Calculated properties

crystal; system; theory; remark; transition level above valence band of InP (+3/+2) [eV]
P vacancy near the Al2O3/In-terminated InP(001) interface; 2.0 Å deep in InP, measured from interface 1 (upper cation-terminated (001) face of InP against Al2O3), 4 In neighbours; r2SCAN; "one site in one model; a metastable level in HSE06; the same calculation in HSE06 missed its lab check"; 0.24